Hg₂ZnTe₂S [No. 36], (010) face by r2SCAN+rVV10 -> γ_surf 0.3 J/m^2
Ba₃CoNb₂O₉ [No. 164], (112̄1) face by r²SCAN -> γ_surf 1.1 J/m^2
zinc-blende GaSb [F-43m], (331) surface by r²SCAN (remark: may be polar) -> γ_surf 0.7 J/m^2
NaCd2 [P6/mmm], (10-11) surface by r2SCAN+rVV10 -> γ_surf 0.5 J/m^2
CsSb₂S₄ [No. 2], (110) face by r²SCAN -> γ_surf 0.2 J/m^2
PtAu₂Sn₄ [No. 12], (101̄) face by r2SCAN+rVV10 -> γ_surf 1.0 J/m^2
LuCo₃Be₂ [No. 191], (303̄1) face by r²SCAN -> γ_surf 2.4 J/m^2
ScGeTe₄ [No. 36], (021) face by r2SCAN+rVV10 -> γ_surf 0.2 J/m^2
Er₇FeI₁₂ [No. 148], (112̄0) face by r²SCAN -> γ_surf 0.1 J/m^2
spinel ZnIn₂O₄ [No. 227], (100) face by r²SCAN -> γ_surf 1.1 J/m^2
Ta2O5 [Pmmn], (010) surface by r²SCAN -> γ_surf 0.8 J/m^2
ordered Mg₀.₈Zn₀.₂Se [No. 36], (110) face by r²SCAN -> γ_surf 0.5 J/m^2